crystal & space group & case & theory & calculated band gap [eV] \\
\hline
Na3CoO2 & P42/mnm & - & PBEsol & 0.77 \\
GaAl3PSb3 & R3m & (11-20) surface, 4.2 Å film & HSE03+SOC & 2.00 \\
Ni$_4$PtCo$_4$ (110) surface & I4/mmm, #139 & slab thickness = 10.6 Å & PBEsol+DMFT & 0.00 \\
Pd$_3$Ti$_5$ (110) surface & P4/mmm, #123 & slab thickness = 8.2 Å & PBEsol & 0.00 \\
Zr$_2$Ti$_3$C$_2$N$_3$ (100) surface & C2/m, #12 & slab thickness = 13.5 Å & PBEsol & 0.00 \\
Ga$_2$InTeSe$_2$ & Cm, #8 & - & PBE0@PBE & 1.73 \\
VRh2Pt & Ama2 & (100) surface, 4.3 Å film & HSE06 & 0.00 \\
Sn$_3$HfS$_4$Se$_4$ & Cm, #8 & sheet, 2L & HSEsol+SOC & 1.01 \\
Sn$_2$CuAs$_3$ (010) surface & Cc, #9 & slab thickness = 12.4 Å & r2SCAN+D3(BJ) & 0.00 \\
Ba3RuFe2O9 & P-3m1 & - & PBEsol+DMFT & 0.00 \\
AgZnGaTe3 & Cm & (010) surface, 6.5 Å film & AM05 & 1.28 \\
Mo$_2$SSe$_3$ & Pmc2$_1$, #26 & sheet, 2L & r2SCAN & 1.29 \\